Computed values

| crystal | space group | system | functional | remark | result |
|---|---|---|---|---|---|
| EuCoGe3 | I4mm | Sb substituting for Ge (6-fold site), 1 in 15 | HSE06 | - | DOS within ~0.4 eV of E_F 0.303 states/eV per atom; spin polarisation in the vicinity of the Fermi level 11.77 %; total magnetic moment per cell 34.35 μB; maximum local spin moment 6.894 μB |
| CaLa2ZrO6 | R-3, #148 | (10-10) slab, film 6.9 angstroms in thickness | HISS+SOC | - | calculated VBM–CBM gap 4.90 eV |
| Sc3AsSeS | Imm2, #44 | - | r²SCAN+rVV10 | doubtful: it includes the strain energy of another functional's geometry | mixing energy relative to Sc3AsSe2 and Sc3AsS2 in the Immm structure 4.639 meV per atom |
| Mg4NiCu2 | R-3m | (0001) surface, 14.0 Å film | PBEsol | - | DOS within ~0.2 eV of E_F 0.487 states/eV per atom |
| Cu4MnSe4 | I-42m, #121 | neutral V_Mn center, supercell of 36 atoms | HISS | - | total magnetic moment per cell 7.245 μB; maximum local spin moment 4.273 μB |
| BeZnS2 | Pmc21 | (010) surface, 12.5 Å film | HSEsol | doubtful: it includes the strain energy of another functional's geometry | surface energy σ 0.60 J m⁻² |
| Pt2Ni3CuAl6 | Cm | Ag substituting for Pt (next to 8 Al, 1 Cu, 4 Ni and 1 Pt), 1 in 6 | OFR2 | - | DOS within ~0.4 eV of E_F 0.299 states/eV per atom |
| Nb6SnS8 | P-3, #147 | neutral V_S center (6-fold site), 30 atoms per supercell, pure elements as reference | HSE06 | doubtful: it includes the strain energy of another functional's geometry | energy of formation 3.12 eV |